DFT results

We ran PBEsol on r2SCAN geometries on Fe migration by the vacancy mechanism in TiC (space group Fm-3m) (on C's site, paired with a vacancy of C) (remark: not checked against measurements) and found that its solute–vacancy binding enthalpy at 0 K (positive when the pair is bound) is 0.08 eV.
We ran r²SCAN on Os diffusion via vacancies in titanium monosilicide (space group Pnma) (on Ti's site, paired with a vacancy of Ti, axes b < c < a) (remark: not checked against measurements) and found that its solute–vacancy binding enthalpy at 0 K (positive when the pair is bound) is 0.58 eV.
When Cd migration by the vacancy mechanism in MoC (space group P-6m2) (on C's site, paired with a vacancy of C) is calculated with r²SCAN (remark: not checked against measurements; the host rearranges differently round the pair and the lone vacancy), the solute–vacancy binding enthalpy at 0 K (positive when the pair is bound) is 0.67 eV.
We ran PBEsol on r2SCAN geometries on Mn migration by the vacancy mechanism in Ni2Si (space group Pnma) (on Ni's site, paired with a vacancy of Ni, axes b < a < c) (remark: not checked against measurements) and found that its solute–vacancy binding enthalpy at 0 K (positive when the pair is bound) is 0.19 eV.